DFT results

* Cu (space group Fm-3m), +2.25% biaxial strain in the (001) plane: PBEsol volumetric mass density 9.245 g/cc, average distance from each atom to its closest neighbor 2.505 Å, shortest Cu–neighbor distance in the first coordination shell 2.505 Å, longest Cu bond length in the first coordination shell 2.576 Å, relative change in the (001) interplanar spacing -3.439 % [expt.: unstrained Cu (fcc, Fm-3m): density 8.95 g/cm³ (293 K)]
* hexagonal Ge1 Ti1 (space group P6₃/mmc): r2SCAN volumetric mass density 4.680 g/cc, average distance from each atom to its closest neighbor 2.519 Å, unit-cell parameter a 4.427 Å, lattice parameter c 5.038 Å, mean distance d_avg of the 4 nearest atoms from the Ti site 2.538 Å [expt.: Ge1 Ti1 (orthorhombic, Pmm2): density 5.86 g/cm³]
* tetragonal Rh1 S2 (space group P4₂/mnm): PBEsol volumetric mass density 5.390 g/cc, average distance from each atom to its closest neighbor 2.306 Å, unit-cell parameter a 5.293 Å, lattice parameter c 3.673 Å, mean distance d_avg of the 3 nearest atoms from the S site 2.323 Å
* ZrHf2C3 (space group P-3m1): r2SCAN volumetric mass density 10.59 g/cc, average distance from each atom to its closest neighbor 2.325 Å, unit-cell parameter a 3.296 Å, lattice parameter c 8.071 Å, mean distance d_avg of the 6 nearest atoms from the Hf site 2.322 Å
* NaLiCo2O4 (space group R-3m), 2 + 2 superlattice: PBEsol volumetric mass density 5.110 g/cc, average distance from each atom to its closest neighbor 1.988 Å, unit-cell parameter a 2.853 Å, lattice parameter c 58.56 Å, average distance from Li to its 6 nearest neighbors 2.098 Å, average distance from Na to its 6 nearest neighbors 2.311 Å
* half-Heusler TiRhSb: PBEsol volumetric mass density 8.107 g/cc, average distance from each atom to its closest neighbor 2.627 Å, unit-cell parameter a 6.067 Å, mean distance d_avg of the 8 nearest atoms from the Rh site 2.627 Å [expt.: a = 6.088 Å (MgAgAs type)]
* rock-salt TiN (space group Fm-3m): PBEsol volumetric mass density 5.531 g/cc, average distance from each atom to its closest neighbor 2.102 Å, unit-cell parameter a 4.204 Å, mean distance d_avg of the 6 nearest atoms from the N site 2.102 Å [expt.: density 5.43 g/cm³ (theoretical (fully dense) value), a = 4.22 Å]
* hexagonal Au1 Mg1 Sn1 (space group P6₃mc): PBEsol volumetric mass density 8.574 g/cc, average distance from each atom to its closest neighbor 2.750 Å, unit-cell parameter a 4.432 Å, lattice parameter c 7.742 Å, mean distance d_avg of the 14 nearest atoms from the Mg site 3.344 Å